| crystal | space group | case | method | remark | result |
|---|---|---|---|---|---|
| Gd2O3 | - | (11-20)-cut slab, about 7 Å thick, with Sc for the outermost Gd | DFT (PBEsol) | - | mean distance to the nearest neighbour 2.053 Å; height between the outermost atoms 5.554 Å; distance from a replaced site to the nearest atom of the rest of the film 1.950 Å |
| Sc5GeS4 | - | (110) film, about 12 Å thick ({210} on the underlying cubic axes), with Y for the outermost Sc | DFT (PBEsol) | - | mean distance to the nearest neighbour 2.541 Å; height between the outermost atoms 10.93 Å; distance from a replaced site to the nearest atom of the rest of the film 2.532 Å |
| Rh2Pt(100) surface | I4/mmm | 9.5 Å film | r2SCAN meta-GGA | - | mean distance to the nearest neighbour 2.611 Å; distance between the film's outermost nuclei 7.909 Å; shortest distance between two atoms 2.576 Å |
| AgBrCl | Cm | nanosheet, 3 layers | r²SCAN+D3(BJ) | - | mean distance to the nearest neighbour 2.512 Å; height between the outermost atoms 14.57 Å; mean spacing of the layers 5.774 Å |
| MgTiZn2 | - | (110)-cut slab, about 9 Å thick, with Cd for the outermost Mg | DFT (PBEsol) | - | mean distance to the nearest neighbour 2.680 Å; height between the outermost atoms 7.078 Å; distance from a replaced site to the nearest atom of the rest of the film 2.760 Å |
| K2IrBr6(001) surface | C2/m | 11.9 Å film | r2SCAN meta-GGA | - | mean distance to the nearest neighbour 2.683 Å; distance between the film's outermost nuclei 9.448 Å; shortest distance between two atoms 2.458 Å |
| SnTe3(101) surface | P4/nmm | 8.3 Å film | DFT (PBEsol) | - | mean distance to the nearest neighbour 2.904 Å; distance between the film's outermost nuclei 7.535 Å; shortest distance between two atoms 2.736 Å |
| Ag7Al(100) surface | I4/mmm | 6.1 Å film | r2SCAN meta-GGA | - | mean distance to the nearest neighbour 2.817 Å; distance between the film's outermost nuclei 4.179 Å; shortest distance between two atoms 2.770 Å |
| Pb4SnS4Se | Cm | (010) surface, 8.4 Å film | HSE06 hybrid DFT | - | mean distance to the nearest neighbour 2.705 Å; distance between the film's outermost nuclei 6.831 Å; shortest distance between two atoms 2.597 Å |
| BaIr2B2(101) surface | I4/mmm | 11.1 Å film | r2SCAN meta-GGA | - | mean distance to the nearest neighbour 2.246 Å; distance between the film's outermost nuclei 9.893 Å; shortest distance between two atoms 1.980 Å |
| BaZrPd2Sb2(11-20) surface | P-3m1 | 9.1 Å film | r2SCAN meta-GGA | - | mean distance to the nearest neighbour 2.783 Å; distance between the film's outermost nuclei 7.335 Å; shortest distance between two atoms 2.607 Å |
| Rh4NiIn5 | P4/mmm | (101) surface, 9.2 Å film | r2SCAN meta-GGA | - | mean distance to the nearest neighbour 2.662 Å; distance between the film's outermost nuclei 8.638 Å; shortest distance between two atoms 2.562 Å |
| monoclinic LaTaO4(001) surface | - | 11.5 Å film | DFT (PBEsol) | - | mean distance to the nearest neighbour 1.990 Å; distance between the film's outermost nuclei 10.73 Å; shortest distance between two atoms 1.846 Å |
| ScZrS(100) surface | P4/nmm | 5.4 Å film | r2SCAN meta-GGA | - | mean distance to the nearest neighbour 2.512 Å; distance between the film's outermost nuclei 3.886 Å; shortest distance between two atoms 2.458 Å |
| Hf3ZrN3(11-20) surface | R3m | 8.0 Å film | r2SCAN meta-GGA | - | mean distance to the nearest neighbour 2.135 Å; distance between the film's outermost nuclei 6.418 Å; shortest distance between two atoms 2.021 Å |
| Y2RuCo(110) surface | Fm-3m | 11.8 Å film | DFT (PBEsol) | - | mean distance to the nearest neighbour 2.786 Å; distance between the film's outermost nuclei 9.498 Å; shortest distance between two atoms 2.669 Å |
| ZrPd4Zn5(110) surface | P4/mmm | 6.5 Å film | r2SCAN meta-GGA | - | mean distance to the nearest neighbour 2.602 Å; distance between the film's outermost nuclei 4.484 Å; shortest distance between two atoms 2.525 Å |
| Mn3B4(100) surface | Immm | 7.3 Å film | DFT (PBEsol) | - | mean distance to the nearest neighbour 1.888 Å; distance between the film's outermost nuclei 6.068 Å; shortest distance between two atoms 1.684 Å |
| Ti4MoN4 | I4/m | (100) surface, 13.2 Å film | r2SCAN meta-GGA | - | mean distance to the nearest neighbour 2.025 Å; distance between the film's outermost nuclei 12.65 Å; shortest distance between two atoms 1.923 Å |
| Ru2Si(100) surface | C2/m | 19.4 Å film | DFT (PBEsol) | - | mean distance to the nearest neighbour 2.398 Å; distance between the film's outermost nuclei 18.57 Å; shortest distance between two atoms 2.344 Å |
| YRuRhSn | F-43m | (110) surface, 6.9 Å film | r2SCAN meta-GGA | - | mean distance to the nearest neighbour 2.748 Å; distance between the film's outermost nuclei 5.028 Å; shortest distance between two atoms 2.642 Å |
| In2GaSb3(010) surface | Imm2 | 6.8 Å film | r2SCAN meta-GGA | - | mean distance to the nearest neighbour 2.748 Å; distance between the film's outermost nuclei 4.913 Å; shortest distance between two atoms 2.705 Å |
| Zr6InC(11-20) surface | R-3 | 12.8 Å film | r2SCAN meta-GGA | - | mean distance to the nearest neighbour 2.347 Å; distance between the film's outermost nuclei 11.79 Å; shortest distance between two atoms 2.127 Å |
| NbMoPt4(110) surface | Pmmm | 6.8 Å film | r2SCAN meta-GGA | - | mean distance to the nearest neighbour 2.699 Å; distance between the film's outermost nuclei 4.574 Å; shortest distance between two atoms 2.631 Å |
| CoCrP2(010) surface | Pmc21 | 11.5 Å film | r2SCAN meta-GGA | - | mean distance to the nearest neighbour 2.224 Å; distance between the film's outermost nuclei 10.46 Å; shortest distance between two atoms 2.144 Å |
| YFe4Ge2 | P42/mnm | (100) surface, 10.7 Å film | DFT (PBEsol) | - | mean distance to the nearest neighbour 2.380 Å; distance between the film's outermost nuclei 10.40 Å; shortest distance between two atoms 2.232 Å |
| Y2NiSi2(010) surface | C2/m | 8.3 Å film | r2SCAN meta-GGA | - | mean distance to the nearest neighbour 2.547 Å; distance between the film's outermost nuclei 6.396 Å; shortest distance between two atoms 2.235 Å |
| MgLaCu2Al(100) surface | I-4m2 | 6.2 Å film | r2SCAN meta-GGA | - | mean distance to the nearest neighbour 2.618 Å; distance between the film's outermost nuclei 4.302 Å; shortest distance between two atoms 2.441 Å |
| Ca2SCl2 | R-3m | nanosheet, 1 layer | HSE06+D3 | - | mean distance to the nearest neighbour 2.761 Å; height between the outermost atoms 6.120 Å; lattice constant a 4.056 Å |
| Sr2PdAg(110) surface | P4/mmm | 5.3 Å film | r2SCAN meta-GGA | - | mean distance to the nearest neighbour 2.989 Å; distance between the film's outermost nuclei 3.017 Å; shortest distance between two atoms 2.944 Å |
| Mn2GeO4 | Pbam | (010) surface, 9.3 Å film | HSE06 hybrid DFT | not the ground state | mean distance to the nearest neighbour 1.936 Å; distance between the film's outermost nuclei 7.884 Å; shortest distance between two atoms 1.831 Å |
| LaZn3Si | I4mm | (100) surface, 8.3 Å film | r2SCAN meta-GGA | - | mean distance to the nearest neighbour 2.619 Å; distance between the film's outermost nuclei 6.459 Å; shortest distance between two atoms 2.415 Å |